famatinite Cu3SbS4 (I-42m), +0.75% biaxial strain in the (001) plane; r²SCAN; strain energy E_s: 0.524 meV/atom; average in-plane stress (tensile positive): 0.603 GPa
ordered InP0.875As0.125 (R3), -3.6% uniaxial strain along [0001]; r²SCAN; strain energy E_s: 9.528 meV/atom; uniaxial stress (+ tensile, − compressive): -3.495 GPa
GeSi2 (C2/m), +3.6% uniaxial strain along [100], other dimensions held; MACE-MPA-0 (machine-learned potential); strain energy E_s: 12.49 meV/atom; uniaxial stress (+ tensile, − compressive): 5.027 GPa
ordered In0.5Ga1.5O3 (Cm), +3% biaxial strain in the (001) plane; GGA-PBE; strain energy E_s: 17.46 meV/atom; average in-plane stress (tensile positive): 7.838 GPa
FeCo (Amm2), -1.2% biaxial strain in the (100) plane; GGA-PBEsol (remark: doubtful); strain energy E_s: 4.474 meV/atom
rutile IrO2, -2.25% biaxial strain in the (001) plane, other dimensions held; PET-OMat-S (machine-learned potential); strain energy E_s: 20.15 meV/atom; average in-plane stress (tensile positive): -13.84 GPa
B1 PbSe, +1.6% biaxial strain in the (001) plane, other dimensions held; PET-OMat-S (machine-learned potential); strain energy E_s: 5.421 meV/atom; average in-plane stress (tensile positive): 1.765 GPa
PbYPS (P4/mmm), -1.5% biaxial strain in the (001) plane; MACE-MPA-0 (machine-learned potential); strain energy E_s: 6.395 meV/atom; average in-plane stress (tensile positive): -2.869 GPa